DFT results

H-passivated Si(001)-(2×1) with +3.0% biaxial in-plane strain, neutral Bi atom on Si's site, 2.51 nm² cell
functional: r²SCAN+rVV10
mean length of the Bi atom's bonds to the host (in the sixth atomic layer): 2.65 Å
mean length of the Bi atom's bonds to the host (in the ninth atomic layer): 2.65 Å
mean length of the Bi atom's bonds to the host (in the top atomic layer, without that site's H): 2.73 Å

baddeleyite (zirconium dioxide), Tc dopant on a Zr site, net spin 2 μB at charge -1 and 1 μB at charge -2
functional: DD-r²SCAN
remark: the spin is unsure
transition level above valence band (-1/-2): 5.20 eV
transition level below conduction band (-1/-2): 0.81 eV

amorphous In-Ga-Zn-O (In:Ga:Zn = 1:4:1), O atom (bonded to 1 In and 2 Ga; 2.99 Å from the defect) at an O vacancy (charge 0; the missing O was bonded to 3 Ga and 1 Zn; nearest metals Ga at 1.4 Å, Ga at 1.8 Å, Ga at 2.4 Å, Zn at 2.5 Å and Ga at 3.7 Å)
functional: DFT (r2SCAN)
remark: not checked against measurements; a learned potential made the glass; with the core hole its sign may differ
initial-state O 1s binding-energy shift (relative to its element's mean in the defect-free film): -0.17 eV
initial-state O 1s binding-energy shift (relative to the same atom without the defect): -0.06 eV

titanium [P63/mmc], freestanding [2-1-10]-oriented nanowire, 1.03 nm in diameter,, 14 atoms per repeat
functional: RPBE on rescaled r²SCAN geometries
remark: not checked against measurements
excess energy over the bulk crystal (0 K): 0.801 eV/atom
excess energy per nominal surface area (0 K): 1.86 J/m²

zircon-type hafnium silicate, Ti dopant on a Hf site, net spin 0 μB at charge 0 and 1 μB at charge -1
functional: HISS
remark: such values missed their lab check
relaxation energy (charge 0, from the geometry of charge -1): 1.04 eV
Huang Rhys factor (charge 0, from the geometry of charge -1): 18
effective phonon energy (charge 0, along the 0/-1 configuration coordinate): 51 meV
relaxation energy (charge -1, from the geometry of charge 0): 1.06 eV
Huang Rhys factor (charge -1, from the geometry of charge 0): 18
effective phonon energy (charge -1, along the 0/-1 configuration coordinate): 50 meV

H-passivated InN(000-1), except at the reaction site, reaction CH3* + H* → CH4(g) (recombinative desorption) at two neighbouring top atoms (N-CH3 and N-H), H on three top atoms in four, 1.30 nm² cell
functional: r²SCAN+rVV10
remark: this method missed its lab check on barriers; a higher saddle may lie on the way; a spin crossing wasn't calculated; its electronic state is in doubt; the saddle covers only part of the step
activation barrier: 3.76 eV
reverse barrier (from the adsorbed products): 0.35 eV

amorphous In-Ga-Zn-O (In:Ga:Zn = 1:3:2), O atom (bonded to 1 In, 2 Ga and 1 Zn; 2.54 Å from the defect) at interstitial H (charge -1; as H on metal; nearest metals Ga at 1.6 Å, Zn at 1.8 Å, Ga at 3.1 Å, In at 3.2 Å and Ga at 3.3 Å)
functional: DFT (r2SCAN)
remark: not checked against measurements; a learned potential made the glass; usually not the lowest form at this charge; without the cell's charged background, about 0.2 eV higher per unit of positive charge; with the core hole its sign may differ
initial-state O 1s binding-energy shift (relative to its element's mean in the defect-free film): 0.28 eV
initial-state O 1s binding-energy shift (relative to the same atom without the defect): -0.12 eV

amorphous In-Ga-Zn-O (In:Ga:Zn = 1:1:4), O atom (neighbours Ga at 1.87 Å (which has 4 O), Ga at 1.91 Å (5 O), Zn at 2.02 Å (4 O)), defect-free, quenched sample 6, 1 eV broadening, energy scale calibrated to ZnO's measured peak
functional: r²SCAN with a full core hole
remark: such values missed their lab check; a learned potential made the glass
onset of the O K-edge absorption (where the cross-section reaches 0.25 Mb): 532.57 eV
centroid of the O K-edge absorption (over 528 to 548 eV): 538.50 eV
peak energy of the O K-edge absorption (1st of 2 peaks): 534.9 eV
peak energy of the O K-edge absorption (2nd of 2 peaks): 540.8 eV

O vacancy plus H close to the interface between orthorhombic-phase Hf0.5Zr0.5O2(100) and amorphous Al2O3, 0.7 Å into the amorphous Al2O3 from interface 1
functional: DFT (r2SCAN)
remark: one site in one model; not checked against measurements
binding energy (positive if bound) relative to interstitial H 5.4 Å into the amorphous Al2O3 (Fermi level at the CBM of orthorhombic Hf0.5Zr0.5O2): 1.03 eV

Ni2Si [Pnma], Ti on Si's site
functional: DFT (r2SCAN)
remark: not checked against measurements
solution energy (against bulk Ti and bulk Si): 0.51 eV

dissociation of adsorbed TaF into adsorbed Ta and F on the Si-terminated TaSi2(10-12) surface precovered with 2.6 SiCl per nm², 1.53 nm² cell
functional: optB88-vdW//rev-vdW-DF2
remark: this method puts whole depositions too far uphill
reaction energy (each species adsorbed separately): 1.39 eV

amorphous indium gallium oxide with an atomic In:Ga ratio of 1:1, O atom (bonded to 3 In and 1 Ga; 3.65 Å from the defect) at an O vacancy (charge 0; the missing O was bonded to 2 In and 2 Ga; nearest metals Ga at 1.3 Å, In at 1.9 Å, In at 2.2 Å, Ga at 2.6 Å and Ga at 3.6 Å)
functional: DFT (r2SCAN)
remark: such values missed their lab check; a learned potential made the glass
quadrupole coupling C_Q of ¹⁷O: -3.30 MHz
field-gradient asymmetry η: 0.59